[HSE06] ordered Hf0.5Zr0.5O2 (space group Pc), defect pair of a nitrogen atom occupying an oxygen lattice site and a scandium atom occupying a hafnium lattice site, ordered phase of the alloy, minimum-energy defect configuration at each q (remark: the supercell may bias an open shell's anisotropy; not checked against measurements): change in formation energy per unit tensile biaxial strain in the (001) plane for charge state +1 with the Fermi level at the valence band maximum = -31 meV/%, dE^f/dε under [100] uniaxial tension, charge state +1, EF = EV = 22 meV/%
[r²SCAN] alpha-Al2O3 (space group R-3c), defect pair of a hafnium atom occupying an aluminum lattice site and a missing aluminum atom, global-minimum configuration found for each charge state (remark: the supercell may bias an open shell's anisotropy; not checked against measurements): strain derivative of the formation energy in charge state 0 under tensile biaxial strain in the (001) plane = -203 meV/%, strain sensitivity of the defect formation energy under [100] uniaxial tensile stress, signed minimum over orientations (q = 0) = -103 meV/%, dE_f/dε for uniaxial stress ∥ [100] (ε > 0 in tension, q = 0, max. over orientations) = -23 meV/%
[HSE06] monoclinic ZrO2, defect pair of a niobium atom occupying a zirconium lattice site and a strontium atom occupying a zirconium lattice site, global-minimum configuration found for each charge state (remark: the pair may not be bound; the supercell may bias an open shell's anisotropy; not checked against measurements): change in formation energy per unit tensile biaxial strain in the (001) plane for charge state -3 with the Fermi level at the valence band maximum = -381 meV/%, dE^f/dε under [100] uniaxial tension, charge state -3, EF = EV = -187 meV/%
[DD-r²SCAN] rutile SnO2 (space group P4_2/mnm), defect pair of a gallium atom occupying a tin lattice site and an antimony atom occupying a tin lattice site, global-minimum configuration found for each charge state (remark: the supercell may bias an open shell's anisotropy; not checked against measurements): change in formation energy per unit tensile biaxial strain in the (001) plane for charge state +1 with the Fermi level at the valence band maximum = 84 meV/%, dE^f/dε under [100] uniaxial tension, charge state +1, EF = EV = 17 meV/%
[r²SCAN] rutile GeO2 (space group P4_2/mnm), defect pair of an arsenic atom occupying a germanium lattice site and a nitrogen atom occupying an oxygen lattice site, global-minimum configuration found for each charge state (remark: the supercell may bias an open shell's anisotropy; not checked against measurements): change in formation energy per unit tensile biaxial strain in the (001) plane for charge state +1 with the Fermi level at the valence band maximum = -24 meV/%, dE^f/dε under [100] uniaxial tension, charge state +1, EF = EV = -6 meV/%
[r²SCAN] cubic Y2O3 (space group Ia-3), Ca on Y's site next to Zr on Y's site, in its lowest form at each charge (remark: the supercell may bias an open shell's anisotropy; not checked against measurements): lowest (most negative or least positive) strain derivative of the formation energy among defect orientations, (001) biaxial tension, charge state -1, Fermi level at the valence band maximum = 11 meV/%, biaxial strain coefficient of the defect formation energy ((001) plane, tensile positive), highest value over all orientations, charge state -1, Fermi energy at the valence-band edge = 38 meV/%, strain sensitivity of the defect formation energy under [110] uniaxial tensile stress, signed minimum over orientations (q = -1, Fermi level at VBM) = -13 meV/%, upper limit over orientations of the formation energy vs. tensile strain slope, uniaxial stress along [110], charge -1, Fermi energy at the valence band edge = 29 meV/%
[HSE06] HfO2 (space group Pca21), La on Hf's site next to Ta on Hf's site, in its lowest form at each charge (remark: the supercell may bias an open shell's anisotropy; not checked against measurements): change in formation energy per unit tensile biaxial strain in the (001) plane for charge state -1 with the Fermi level at the valence band maximum = -240 meV/%, dE^f/dε under [100] uniaxial tension, charge state -1, EF = EV = -57 meV/%
[HSE06] low quartz (SiO2), defect pair of a carbon atom occupying an oxygen lattice site and a tin atom occupying a silicon lattice site, global-minimum configuration found for each charge state (remark: the supercell may bias an open shell's anisotropy; not checked against measurements): change in formation energy per unit tensile biaxial strain in the (001) plane for charge state -1 with the Fermi level at the valence band maximum = -95 meV/%, strain sensitivity of the defect formation energy under [100] uniaxial tensile stress, signed minimum over orientations (q = -1, Fermi level at VBM) = -76 meV/%, upper limit over orientations of the formation energy vs. tensile strain slope, uniaxial stress along [100], charge -1, Fermi energy at the valence band edge = -18 meV/%